DFT-r2SCAN gives orthorhombic W3Mo13 [#38] an interband imaginary permittivity ε″ at 0.5 eV of 20, an interband imaginary permittivity ε″ at 0.75 eV of 21, an interband imaginary permittivity ε″ at 1 eV of 21, an interband imaginary permittivity ε″ at 1.25 eV of 18, an interband imaginary permittivity ε″ at 1.5 eV of 21 and an interband imaginary permittivity ε″ at 2 eV of 31. DFT-r2SCAN gives hexagonal Sr3ZnAl3Ge2 [#189] an interband imaginary permittivity ε″ at 3 eV of 16 and an interband imaginary permittivity ε″ at 5 eV of 3.9. DFT-r2SCAN predicts that tetragonal Ca2RhN2 [#139] has an interband imaginary permittivity ε″ at 0.5 eV of 20, an interband imaginary permittivity ε″ at 0.75 eV of 23, an interband imaginary permittivity ε″ at 1 eV of 11, an interband imaginary permittivity ε″ at 1.25 eV of 6.7, an interband imaginary permittivity ε″ at 1.5 eV of 4.3 and an interband imaginary permittivity ε″ at 2 eV of 12. DFT-r2SCAN gives HfZr2AuN [P4/mmm] an interband imaginary permittivity ε″ at 0.5 eV of 4.0, an interband imaginary permittivity ε″ at 0.75 eV of 17, an interband imaginary permittivity ε″ at 1 eV of 29, an interband imaginary permittivity ε″ at 1.25 eV of 20, an interband imaginary permittivity ε″ at 1.5 eV of 17 and an interband imaginary permittivity ε″ at 2 eV of 22.